Simulation summary

Compound, Symmetry, System, Method, Remark, Surface energy γ [J m⁻²]
Ni2AuIn2, P4/mbm, "(100) surface, 6.9 Å film", vdW-DF3-opt2, doubtful: it includes the strain energy of another functional's geometry, 1.54
monoclinic TaNi4Ga, "C2/m, No. 12", "(100)-oriented surface, 6.4 Å film", HSE, doubtful: it includes the strain energy of another functional's geometry, 1.94
Ta5Nb4Pd, P4/mmm, "(101) surface, 12.8 Å film", r²SCAN, -, 2.65
orthorhombic SrAgZn2In, "Imm2, No. 44", "(100)-oriented surface, 4.3 Å film", r²SCAN, -, 0.79
AlB2P2As, C2, "(100) surface, 10.3 Å film", DFT-LDA, doubtful: it includes the strain energy of another functional's geometry, 1.45
tetragonal La2O, "P4/mmm, No. 123", "(110)-oriented surface, 7.7 Å film", HISS, doubtful: it includes the strain energy of another functional's geometry, 0.63
SrRu2Ge2, I4/mmm, "(101) surface, 11.9 Å film", r²SCAN, -, 1.64
orthorhombic AgPSe, "Pnma, No. 62", "(100)-oriented surface, 6.1 Å film", GGA-PBEsol, -, 0.20